Calculated properties

rhombohedral I₆PbPd (R3̄m) / r²SCAN+rVV10 / crystal density: 5.488 g/cm3 / average nearest-neighbor distance: 2.788 Å / cell parameter a: 12.05 Å / cell parameter along the c axis: 7.755 Å / average distance from the I site to its first coordination shell: 2.722 Å